Within r²SCAN, DyNi4P2 (P42/mnm) is found to have an energy of formation of -0.87 eV/atom.
As measured, SrTiO3 (Pm-3m) has a formation enthalpy of -1672.4 kJ/mol (298 K). tetragonal SrTiO3 (I4/mcm) was studied in rev-vdW-DF2, where its energy of formation equals -3.37 eV/atom.